crystal, system, method, remark, result
Si vacancy near the pseudomorphic Si0.75Ge0.25/Si(001) interface, "4.8 Å from interface 1 into the Si, bonded to 4 Si atoms", HSE06, one site in one model; one charge is only metastable; this method missed its lab check, transition level above valence band of Si0.75Ge0.25 (+2/+1) -0.18 eV; transition level below conduction band of Si0.75Ge0.25 (+2/+1) 1.09 eV; transition level above valence band of Si (+2/+1) 0.08 eV; transition level below conduction band of Si (+2/+1) 1.05 eV; transition level above valence band of Si0.75Ge0.25 (+1/0) -0.10 eV; transition level below conduction band of Si0.75Ge0.25 (+1/0) 1.01 eV
ordinary bond between two Si atoms near the boundary between SiO2 and Si0.75Ge0.25(001) epitaxially strained to Si, "depth in Si0.75Ge0.25 = 1.6 Å relative to interface 1, first-shell neighbours 1×O, 3×Si", HISS, one site in one model; one charge is only metastable; the same calculation in HSE06 missed its lab check, transition level above valence band of Si0.75Ge0.25 (+2/+1) -0.19 eV; transition level above valence band of Si0.75Ge0.25 (+2/0) -0.61 eV; transition level above valence band of Si0.75Ge0.25 (+1/0) -1.02 eV
Ge2O≡Si• center near the interface of HfO2/SiO2 with Si0.75Ge0.25(001) coherently strained to Si, "0.4 Å into the Si0.75Ge0.25 from interface 4, lower (001) face of Si0.75Ge0.25 against SiO2", HSE06, one site in one model; this method failed its lab check on Si and SiC, transition level above valence band of Si0.75Ge0.25 (0/-1) 0.70 eV; transition level below conduction band of Si0.75Ge0.25 (0/-1) 0.22 eV; transition level above valence band of amorphous HfO2 (0/-1) 4.20 eV; transition level below conduction band of amorphous HfO2 (0/-1) 1.35 eV; transition level above valence band of amorphous SiO2 (0/-1) 4.77 eV; transition level below conduction band of amorphous SiO2 (0/-1) 2.70 eV